tetragonal Nb₄WCr₃N₄ (P4mm), neutral V_Nb (site 2 of 4), 48 atoms per supercell / PBEsol / electronic density of states near the Fermi level (within about 0.4 eV): 0.430 states/eV per atom